DFT results

With DFT (PBEsol), we obtain for orthorhombic Zr2TiHfN4 in Pmm2 (superlattice with a 2 + 2 repeat) a DOS within ~0.4 eV of EF of 0.281 states/eV per atom. Calculations on trigonal W2ZrHfC2 in P3m1 (superlattice with a 1 + 1 repeat) with DFT (PBEsol) yield a DOS within ~0.4 eV of EF of 0.515 states/eV per atom. Calculations on trigonal InAl2As2Bi in P3m1 with DFT (PBEsol) yield a DOS within ~0.4 eV of EF of 0.217 states/eV per atom. Calculations on monoclinic ZrHfSeSTe2 in Pm (superlattice with a 1 + 1 repeat) with PBE+D3(BJ) yield a DOS within ~0.4 eV of EF of 0.235 states/eV per atom. Calculations on Hf3Zr3C2N2 in R32 (1 + 1 superlattice) with revPBE yield a DOS within ~0.4 eV of EF of 0.576 states/eV per atom. Calculations on TaNbRe2 in C2/m with r2SCAN meta-GGA yield a DOS within ~0.4 eV of EF of 0.522 states/eV per atom. Calculations on AlTi2C MAX phase with DFT (PBE) yield a DOS within ~0.4 eV of EF of 0.406 states/eV per atom. Calculations on tetragonal NiIrRu2 in I4/mmm with DFT-LDA yield a DOS within ~0.4 eV of EF of 1.352 states/eV per atom. With r²SCAN+rVV10, we obtain for monoclinic ZrHfCN in C2/m (superlattice with a 1 + 1 repeat) a DOS within ~0.4 eV of EF of 0.232 states/eV per atom. Calculations on TiVCo4Sn2 in P4/mmm (1 + 1 superlattice) with LDA (VWN) (remark: doubtful) yield a DOS within ~0.4 eV of EF of 0.899 states/eV per atom and a spin polarization near the Fermi level of 10.52 %. With revPBE+D3(BJ), we obtain for SrNaIn2 in Fm-3m a DOS within ~0.4 eV of EF of 0.505 states/eV per atom. Calculations on orthorhombic Pb4Pd in Ccce with LAK yield a DOS within ~0.4 eV of EF of 0.464 states/eV per atom. With DFT (PBE), we obtain for C15 Ni2Hf in Fd-3m a DOS within ~0.4 eV of EF of 0.772 states/eV per atom. With r2SCAN meta-GGA, we obtain for tetragonal LaSiGe in I-4m2 (superlattice with a 1 + 1 repeat) a DOS within ~0.4 eV of EF of 0.442 states/eV per atom. With PBE+D3(BJ), we obtain for trigonal SnTiSe2S2 in P3m1 (superlattice with a 4 + 4 repeat) a DOS within ~0.4 eV of EF of 0.243 states/eV per atom. With LDA (VWN), we obtain for tetragonal ScLi in P4/nmm (superlattice with a 2 + 2 repeat) a DOS within ~0.4 eV of EF of 1.345 states/eV per atom. With DFT-LDA, we obtain for trigonal MoHfC2 in P-3m1 a DOS within ~0.4 eV of EF of 0.423 states/eV per atom. With DFT (PBEsol), we obtain for orthorhombic ScLuLa6 in Pmm2 (superlattice with a 3 + 3 repeat) a DOS within ~0.4 eV of EF of 1.608 states/eV per atom. Calculations on tetragonal NbSbTe8 in P422 (superlattice with a 1 + 1 repeat) with DFT (PBE) yield a DOS within ~0.4 eV of EF of 0.393 states/eV per atom. With PBE+D3, we obtain for rhombohedral InGaSbBi in R3m (superlattice with a 4 + 4 repeat) a DOS within ~0.4 eV of EF of 0.109 states/eV per atom. With vdW-DF-cx, we obtain for orthorhombic PdGe a DOS within ~0.4 eV of EF of 0.278 states/eV per atom. With DFT-LDA, we obtain for PtNiGe2 in Pmn21 a DOS within ~0.4 eV of EF of 0.314 states/eV per atom. With TPSS, we obtain for 4H-Au in P63/mmc (remark: doubtful) a DOS within ~0.4 eV of EF of 0.283 states/eV per atom. With r2SCAN meta-GGA, we obtain for orthorhombic Fe2SiP in Pmc2_1 a DOS within ~0.4 eV of EF of 0.549 states/eV per atom.